Calculated properties

substitutional O on one S site with an adjacent S vacancy on the opposite side of free-standing monolayer 2H-MoS₂ was studied in HSE06 (remark: a charge is only barely stable), where its most stable charge with Fermi level in mid gap equals 0.00 e, its highest stable charge equals 1 e and its lowest stable charge equals -1 e.

Within r²SCAN+rVV10, indium atom replacing selenium in a free-standing InSe monolayer (remark: a further charge may be stable) is found to have a most stable charge with Fermi level in mid gap of 0.00 e.

Bi substitutional at the S site of freestanding single-layer 1T-SnS₂ was studied in rev-vdW-DF2 (remark: a further charge may be stable), where its most stable charge with Fermi level in mid gap equals 1 e.

C on O's site in free-standing monolayer BiOCl was studied in rev-vdW-DF2 (remark: a further charge may be stable), where its most stable charge with Fermi level in mid gap equals 2 e.

C-substituted h-BN monolayer with an adjacent V_N, C on the B sublattice, free-standing was studied in rev-vdW-DF2, where its most stable charge with Fermi level in mid gap equals 0.00 e.

a vacancy of W in free-standing monolayer 2H-WS2 was studied in r²SCAN+rVV10, where its most stable charge with Fermi level in mid gap equals 0.00 e.

Se on S's site in free-standing monolayer 1T-HfS2 was studied in HSE06, where its most stable charge with Fermi level in mid gap equals 0.00 e and its only stable charge equals 0.00 e.

the H-adatom defect on free-standing monolayer GeS in the puckered phase was studied in r²SCAN+rVV10, where its most stable charge with Fermi level in mid gap equals 1 e.

Within HSE06, Au_W defect in a free-standing 2H-WSe₂ monolayer is found to have a most stable charge with Fermi level in mid gap of 0.00 e, a highest stable charge of 1 e and a lowest stable charge of -1 e.

Bi_Se point defect in unsupported puckered 2D SnSe was studied in rev-vdW-DF2, where its most stable charge with Fermi level in mid gap equals -1 e.

Within r²SCAN+rVV10, Sn on Te's site in free-standing monolayer 2H-MoTe2 is found to have a most stable charge with Fermi level in mid gap of 0.00 e.

Within rev-vdW-DF2, Ge_Se point defect in unsupported puckered 2D GeSe is found to have a most stable charge with Fermi level in mid gap of 0.00 e.